BaCaIrZn6 in P3m1, #156 was studied in r2SCAN (remark: doubtful: the cell and its end members may not have kept one structure), where its ΔH_mix relative to Ca2IrZn6 (P-3m1) and Ba2IrZn6 (P-3m1) equals 46.20 meV/atom.